When AlNi2Ru (space group Fm-3m) is calculated with GGA-PBEsol, the enthalpy of formation is -0.13 eV per atom.

We ran GGA-PBE on Al2PSb (space group P-4m2) and found that its bulk elastic modulus is 63 GPa.

When C3N8Si3 (space group Pm) is calculated with PET-MAD-S 1.6 (machine-learned potential), the atomic volume is 8.2 Å³/atom.

When C2GeZnZr4 (space group P-6m2) is calculated with GGA-PBEsol, the atomic volume is 16.4 Å³/atom.